[DFT-r2SCAN] orthorhombic In₂Al₂NAs₃ (space group Amm2): lattice parameter along the a axis = 4.013 angstrom, b = 7.856 angstrom, c = 11.05 angstrom, ρ = 4.981 g/cm³, average nearest-neighbor distance = 2.267 angstrom, average distance from As to its 4 nearest neighbors = 2.524 angstrom
[DFT-r2SCAN] monoclinic Ga₄Al₂P₃Sb₃ (space group Pm): lattice parameter along the a axis = 7.116 angstrom, b = 4.108 angstrom, c = 10.07 angstrom
[DFT-r2SCAN] tetragonal GaSnBi (space group I4mm): lattice parameter along the a axis = 3.475 angstrom, c = 12.86 angstrom, ρ = 8.501 g/cm³, average nearest-neighbor distance = 3.092 angstrom, min. internuclear distance = 3.052 angstrom
[r²SCAN+D3(BJ)] orthorhombic TaMoSe₄ (space group Pmma), phosphorus dopant on a selenium site (P_{Se}) (next to 2 Mo and 1 Ta), substituted fraction x = 1/16: lattice parameter along the a axis = 12.83 angstrom, b = 3.374 angstrom, c = 5.866 angstrom, mean dopant–neighbour distance over the 3 closest atoms = 2.396 angstrom, relative change in mean atomic volume = -0.792 %